DFT results

Task: estimate the DFT (LDA) result for the (10-11) face of hexagonal-diamond germanium (space group P63/mmc, no. 194) (d_slab = 17.1 Å, hydrogen termination) (remark: doubtful: it includes the strain energy of another functional's geometry).
Answer: surface energy referenced to the bulk and molecular H2 0.213 J/m^2

Task: estimate the PET-MAD-S 1.6 (machine-learned potential) result for the (110) surface of 3C-SiC (space group F-43m) (6.2 Å film, hydrogen-capped).
Answer: surface energy referenced to the bulk and molecular H2 0.072 J/m^2

Q: What does PET-OMat-S (machine-learned potential) give for the (110) face of zinc-blende SiGe (space group F-43m, no. 216) (d_slab = 15.8 Å, hydrogen termination)?
A: The surface energy referenced to the bulk and molecular H2 is 0.156 J/m^2.

Task: estimate the PBE+rVV10L result for the (001) face of BC8 silicon (d_slab = 13.3 Å, hydrogen termination) (remark: doubtful: it includes the strain energy of another functional's geometry).
Answer: surface energy referenced to the bulk and molecular H2 0.244 J/m^2